Relaxed structures from a DFT study of perovskite BaTiO3 with 1 Ca for Ti and 1 O vacancy in 8 formula units; lowest arrangement found, stress-free

They can include metastable forms, forms that only their symmetry keeps from distorting, and reference structures, such as a clean host or a free molecule. Many lattices were held, and may come from another functional. Learned potentials proposed many of the starting structures, and made any amorphous part.

A crystal, started in the perovskite structure (8 Ba, 1 Ca, 23 O and 7 Ti atoms), relaxed in PBEsol with the lattice free:
39
Lattice="8.2083 0.0009 -0.0018 0.0009 7.8707 -0.0019 -0.0018 -0.0022 8.2708" pbc="T T T"
O 2.124 1.967 0.015
Ba 0.001 3.971 0.104
Ba 8.2 7.832 0.091
Ba 4.122 3.999 0.193
O 2.142 5.899 0.193
Ba 4.125 7.8 0.184
O 6.22 0.014 2.03
O 6.222 3.923 2.03
O 2.119 0.022 2.06
O 0.077 1.966 2.086
O 4.284 1.968 2.06
O 2.118 3.908 2.06
O 0.053 5.904 2.061
Ti 1.938 5.908 2.083
O 4.254 5.903 2.078
Ti 1.944 1.968 2.218
Ti 6.11 5.902 2.193
Ti 6.112 1.968 2.256
O 2.158 1.966 4.02
O 2.119 5.899 3.964
O 6.186 5.902 4.001
O 6.218 1.973 4.103
Ba 4.066 3.997 4.122
Ba 8.179 3.998 4.131
Ba 4.07 7.807 4.124
Ba 8.174 7.809 4.134
O 6.235 0.113 6.144
O 6.229 3.843 6.144
O 4.286 5.917 6.141
O 7.993 5.912 6.131
O 1.553 0.327 6.183
O 1.548 3.605 6.183
Ca 2.012 5.902 6.229
O 4.098 1.968 6.254
Ti 5.933 1.961 6.329
Ti 6.173 5.876 6.365
Ti 2.237 1.966 6.459
O 6.274 1.974 8.115
O 6.178 5.898 8.224
